Q: What does HSE give for substitutional B on the P site in PdSrP (space group I41md) (1 in every 10 substituted)?
A: The substitution energy is 2.59 eV.

Task: estimate the GGA-PBEsol result for substitutional Ga on the As site in Cu3Pd4As (space group I4/mmm) (1 in every 4 substituted).
Answer: substitution energy -1.22 eV

Q: What does WC give for substitutional Y on the Sr site in Sr4SbAs (space group P4/mmm) (1 in every 16 substituted) (remark: doubtful: it includes the strain energy of another functional's geometry)?
A: The substitution energy is -0.18 eV.

Q: What does vdW-DF give for Se substituting for Te (next to 3 Cd and 1 Zn) in Cd5ZnTe6 (space group I222) (1 in 12)?
A: The substitution energy is -0.35 eV.

Q: What does HSE give for substitutional Se on the As site (next to 4 In) in AlIn3As2Sb2 (space group Pmm2) (1 in every 8 substituted) (remark: doubtful: it includes the strain energy of another functional's geometry)?
A: The substitution energy is 0.29 eV.

Task: estimate the GGA-PBEsol result for substitutional Fe on the Mg site in karrooite (Ti2MgO5) (1 in every 6 substituted).
Answer: substitution energy 4.03 eV

Q: What does DFT-LDA give for P substituting for S (site 3 of 3) in Pb6S5Se (space group Pmmm) (1 in 10) (remark: doubtful: it includes the strain energy of another functional's geometry)?
A: The substitution energy is 1.75 eV.

Q: What does BEEF-vdW give for substitutional Si on the C site (site 1 of 2) in Mo2C (space group P-31m) (1 in every 9 substituted) (remark: doubtful: it includes the strain energy of another functional's geometry)?
A: The substitution energy is 2.70 eV.